Computed values

crystal; symmetry; system; theory; remark; mean electron mass [m_e]; experiment
InAl3P2As2; Pmm2; -0.8% uniaxial strain along [100]; PBE; -; 0.31; -
3C-silicon carbide; F4̄3m; -0.5% uniaxial deformation along [001]; PBE; doubtful: the result may have an error that comes from the set-up or the analysis; 0.30; unstrained SiC (zincblende, F-43m): electron mass = 0.31 m_e